{"compound": "Cd4BeS5", "space_group": "I-4m2, #119", "method": "PBEsol", "remark": "doubtful", "orientationally averaged electronic relative permittivity εr,∞": 6.215, "mean long-wavelength refractive index": 2.493}
{"compound": "Rb2SrMgSb2", "space_group": "P-4m2, #115", "method": "PBEsol", "electron effective mass [m_e]": 0.15}
{"compound": "zinc-blende MgSe", "system": "+3% equibiaxial strain in (001)", "method": "PET-OMat-S (machine-learned potential)", "mean atomic volume [Å3/atom]": 27.4}
{"compound": "ScIrFeGa", "space_group": "F-43m, #216", "method": "MACE-MPA-0 (machine-learned potential)", "min. optical phonon freq. at Γ (imag. as negative) [cm-1]": 137.7}
{"compound": "ordered SnSb0.5As2.5", "space_group": "Fmm2, #42", "method": "r²SCAN", "mean density of states in a window of roughly ±0.4 eV centred on EF [states/eV per atom]": 0.366, "maximum zone-centre vibrational frequency of the computational cell [cm-1]": 219.5}
{"compound": "LuAlO3", "space_group": "P21/m, #11", "method": "PBEsol", "mean atomic volume [Å3/atom]": 12.9}
{"compound": "Zr2CN4", "space_group": "P-3m1", "method": "LDA", "electron effective mass [m_e]": 0.82}
{"compound": "AlVO4", "space_group": "F-43m", "system": "at 6 GPa", "method": "HSE06", "computed smallest valence-to-conduction band gap at the same k-point [eV]": 5.479}
{"compound": "ordered Mg0.75Zn0.25Te", "space_group": "I-42m, #121", "method": "AK13", "computed smallest valence-to-conduction band gap at the same k-point [eV]": 3.577}
{"compound": "RuBiSe", "space_group": "P21/c", "method": "optB88-vdW", "remark": "doubtful: it includes the strain energy of another functional's geometry", "heat of formation [eV/atom]": -0.17}
{"compound": "K2Ba2BiSb", "space_group": "P-4m2, #115", "system": "superlattice, 1/1 stacking", "method": "TASK", "remark": "doubtful", "electron effective mass [m_e]": 1.27}
{"compound": "Ba2SrNSb", "space_group": "P4/mmm, #123", "method": "r²SCAN", "mean atomic volume [Å3/atom]": 31.7}
{"compound": "Al3P2Sb", "space_group": "P3m1, #156", "system": "-1.6% strain applied along the [11-20] axis", "method": "r²SCAN", "cell parameter a [Å]": 4.027, "c lattice constant [Å]": 9.950, "mass density [g cm⁻³]": 3.178, "mean distance to the closest neighbouring atom [Å]": 2.410, "minimum distance from Sb to its nearest neighbors [Å]": 2.561, "maximum distance from Sb to its first-shell neighbors [Å]": 2.653}
{"compound": "Au6InSn", "space_group": "P-6m2, #187", "method": "PBEsol", "remark": "without LO-TO splitting", "highest-frequency Γ mode without LO–TO splitting [cm-1]": 146}
{"compound": "InP", "space_group": "P42/mnm, #136", "measured": "InP (sphalerite, F-43m): band gap = 1.35 eV (at Γ)", "method": "LDA", "computed smallest valence-to-conduction band gap at the same k-point [eV]": 0.752}
{"compound": "MnCoSi4", "space_group": "P4/mmm, #123", "method": "r²SCAN", "mass density [g cm⁻³]": 4.969, "mean distance to the closest neighbouring atom [Å]": 2.355, "cell parameter a [Å]": 2.724, "c lattice constant [Å]": 10.19, "average of the 8 shortest interatomic distances from the Co site [Å]": 2.376}
{"compound": "Zr3C2", "space_group": "P-3m1, #164", "method": "PBEsol", "min. optical phonon freq. at Γ (imag. as negative) [cm-1]": 124.6, "ab-plane electron-phonon resistivity at room temperature [μΩ·cm]": 23.46, "e-ph resistivity at room temperature (I ∥ c) [μΩ·cm]": 63.29, "electron-phonon coupling constant λ": 0.387, "electron mean free path at room temperature [nm]": 7.292}
{"compound": "ScInY2N4", "space_group": "C2/m, #12", "method": "HSE06", "computed smallest valence-to-conduction band gap at the same k-point [eV]": 2.396, "Voigt–Reuss–Hill shear modulus [GPa]": 113.7, "Hill-averaged Young's modulus [GPa]": 282.8, "Voigt-Reuss-Hill Poisson ratio ν_VRH": 0.244, "longitudinal acoustic velocity (polycrystalline average) [km/s]": 7.363, "aggregate shear-wave velocity VS [km/s]": 4.283}
{"compound": "LiTiNO", "space_group": "Pmmn, #59", "method": "r²SCAN", "mean atomic volume [Å3/atom]": 9.1}
{"compound": "TiZn2Si", "space_group": "P4/mmm, #123", "method": "PBEsol+DMFT", "largest persistent d-electron local moment in the paramagnet [μB]": 0.118, "maximum short-time (τ = 0) d-shell moment [μB]": 1.694, "mass enhancement m*/m": 1.143}
{"compound": "Al4P2AsSb", "space_group": "Amm2, #38", "method": "MGGAC", "computed smallest valence-to-conduction band gap at the same k-point [eV]": 1.405}
{"compound": "In3AlPAs3", "space_group": "R3m, #160", "system": "+3% strain applied along the [1-100] axis", "method": "HSE06", "computed smallest valence-to-conduction band gap at the same k-point [eV]": 0.864, "E_strain [meV per atom]": 6.671, "σ (uniaxial, tension positive) [GPa]": 2.726}
{"compound": "BaTiP2O8", "space_group": "P-3m1, #164", "method": "r²SCAN+D3(BJ)", "mean atomic volume [Å3/atom]": 13.9}
{"compound": "MgZrAuPd", "space_group": "F-43m, #216", "method": "PBEsol+SOC", "remark": "without LO-TO splitting", "highest-frequency Γ mode without LO–TO splitting [cm-1]": 254}